Simulation summary

the reaction cyclo[CCHCHCHCHCH]* + O* → cyclo[CCCHCHCHCH]* + OH* on Mo(110)
functional: rev-vdW-DF2
remark: this method missed its lab check
E_act vs. separately adsorbed reactants: 1.62 eV

Ta(NH)I4_ad + H_ad → Ta(NH)I3_ad + HI_ad on TaN(10-11) (ε phase, N-terminated)
functional: optB88-vdW//rev-vdW-DF2
remark: the same calculation in rev-vdW-DF2 missed its lab check; a much lower path may exist; a reactant or product has no intact minimum
E_act vs. separately adsorbed reactants: 2.93 eV

surface reaction H2O(ads) + Cl(ads) → HCl(ads) + OH(ads) on Rh(111) bearing 6.0 preadsorbed Cl per nm², slab cell with a surface area of 1.01 nm²
functional: RPBE//rev-vdW-DF2
remark: the barrier may be too high, as the path starts above the reactants' lowest state; the top lies below the separated reactants or products
E_act vs. separately adsorbed reactants: 1.21 eV
reverse activation barrier from the separately adsorbed products: -0.05 eV

reaction Ru(acac)2* + O* → Ru(acac)* + CH3C(O)2CHC(CH3)O* on Ru(10-15), acac: acetylacetonate
functional: optB88-vdW//rev-vdW-DF2
remark: the same calculation in rev-vdW-DF2 missed its lab check; a much lower path may exist
E_act vs. separately adsorbed reactants: 2.55 eV

the reaction CH3CH2C(O)CHCCC* + O* → CH3CHC(O)CHCCC* + OH* on Ir(211)
functional: r2SCAN+rVV10//rev-vdW-DF2
remark: the same calculation in rev-vdW-DF2 missed its lab check
E_act vs. separately adsorbed reactants: 1.56 eV

step in which adsorbed WCl5 and adsorbed SiCl3 react to give adsorbed WCl4 and adsorbed SiCl4 on Si-terminated tetragonal WSi2(112)
functional: rev-vdW-DF2
remark: this method missed its lab check; the saddle is mainly another motion than the bond's breaking; a reactant or product has no intact minimum; further bonds break past the saddle
E_act vs. separately adsorbed reactants: 1.05 eV

the reaction NiCl2* + H* → NiCl* + HCl* on Si-terminated NiSi2(111)
functional: r2SCAN+rVV10//rev-vdW-DF2
remark: the same calculation in rev-vdW-DF2 missed its lab check
E_act vs. separately adsorbed reactants: 1.79 eV

reaction Co(Me-amd)* + H* → Co* + HMe-amd* on Al/Co-terminated CoAl(110), HMe-amd: N,N'-dimethylacetamidine, Me-amd: N,N'-dimethylacetamidinate
functional: r2SCAN+rVV10//rev-vdW-DF2
remark: the same calculation in rev-vdW-DF2 missed its lab check; the energy of spin polarization is rev-vdW-DF2's; the program warned about an electronic state; may be too high, as its change with spin is borrowed; the slab's lower magnetic state isn't used
E_act vs. separately adsorbed reactants: 1.76 eV